crystal  symmetry  functional  result  expt.
BiMn6O8  Fm-3m  DFT-r2SCAN  ρ 6.13 g/cm^3; decomposition energy (negative if stable) 356 meV/atom; cohesive energy 4.55 eV atom⁻¹; D(E_F) 0.19 per eV per atom  -
ZnP₂O₆  C2  DFT-r2SCAN  ρ 3.21 g/cm^3; decomposition energy (negative if stable) 16 meV/atom; cohesive energy 5.01 eV atom⁻¹  ZnP2O6 (amorphous): density 2.88 g/cm³ (melt-quenched glass)
TiNiSb  F-43m  DFT-PBE  ρ 7.19 g/cm^3; decomposition energy (negative if stable) -36 meV/atom; cohesive energy 4.74 eV atom⁻¹; D(E_F) 1.11 per eV per atom  -
Mn₂CrWO₆  P1  r2SCAN+U  ρ 6.75 g/cm^3; decomposition energy (negative if stable) 84 meV/atom  -
Li₂C₃Se  P3̄m1  DFT-r2SCAN  ρ 2.42 g/cm^3; decomposition energy (negative if stable) 52 meV/atom; cohesive energy 5.42 eV atom⁻¹  -
Y₆Fe₁₃Sb  I4/mcm  DFT-r2SCAN  ρ 6.28 g/cm^3; decomposition energy (negative if stable) -28 meV/atom; cohesive energy 4.58 eV atom⁻¹; D(E_F) 0.53 per eV per atom  -
CdI2-type MgBr2  P-3m1  vdW-DF3-opt2  ρ 3.87 g/cm^3; decomposition energy (negative if stable) -840 meV/atom  density 3720 kg/m³ (298 K)
half-Heusler TiCoSb  -  DFT-r2SCAN  ρ 7.57 g/cm^3; decomposition energy (negative if stable) -280 meV/atom; cohesive energy 4.64 eV atom⁻¹  -
K₂PH₂  Imm2  DFT-PBEsol  ρ 1.58 g/cm^3  -
CsReI2Cl2  C2/c  DFT-r2SCAN  ρ 4.64 g/cm^3; decomposition energy (negative if stable) 308 meV/atom; cohesive energy 2.99 eV atom⁻¹  -
LiGeBO4  I-4  DFT-r2SCAN  ρ 3.67 g/cm^3; decomposition energy (negative if stable) -16 meV/atom; cohesive energy 5.55 eV atom⁻¹  -
SrIrF₇  C2/m  DFT-PBE  ρ 4.87 g/cm^3; decomposition energy (negative if stable) 3 meV/atom; cohesive energy 4.20 eV atom⁻¹  -